Simulation summary

- ordered Si2.5Ge0.5Sb4 (Pm, monoclinic): PET-OMAD-S (machine-learned potential) formation energy 0.37 eV/atom
- Rb3NbO8 (I-42m): r2SCAN+D3(BJ) (remark: doubtful: it includes the strain energy of another functional's geometry) formation energy -1.56 eV/atom
- europium aluminum arsenide Eu3Al2As4 (C2/c, monoclinic): PBE+U formation energy -0.96 eV/atom
- LiSrTiH6 (F-43m): AM05 (remark: doubtful: it includes the strain energy of another functional's geometry) formation energy -0.13 eV/atom